Computed values

SiGe11 [C222]
functional: r2SCAN
hole effective mass (harmonic mean over directions): 0.069 m0

LaYbSe2S [Cmc21]
functional: r2SCAN
remark: 4f levels left out
hole effective mass (harmonic mean over directions): 0.549 m0

CdH2 [Pbcn]
functional: r2SCAN
hole effective mass (harmonic mean over directions): 0.447 m0
polycrystalline shear modulus in the Voigt-Reuss-Hill approximation: 18.89 GPa
Hill-averaged Young's modulus: 50.99 GPa
VRH Poisson's ratio: 0.350
polycrystalline longitudinal sound velocity: 3.863 km s⁻¹
speed of sound (shear waves, polycrystal): 1.857 km s⁻¹

Sr3Sb2O8 [R-3m]
functional: PBEsol
remark: doubtful
hole effective mass (harmonic mean over directions): 2.336 m0

SrHfTeO6 [P312]
functional: N12
remark: doubtful
hole effective mass (harmonic mean over directions): 5.231 m0

C4H7I2NS2 [Cc], P = 10 GPa
functional: r2SCAN+D3(BJ)
hole effective mass (harmonic mean over directions): 1.524 m0

BaMgAsO4F [C2/c]
functional: HSE06
remark: doubtful
hole effective mass (harmonic mean over directions): 2.354 m0

CsO2Cl [Cmcm], +1.5% equibiaxial strain in (100)
functional: PBEsol
hole effective mass (harmonic mean over directions): 2.016 m0
energy relative to the unstrained structure: 0.305 meV atom⁻¹
average in-plane stress (tensile positive): 0.245 GPa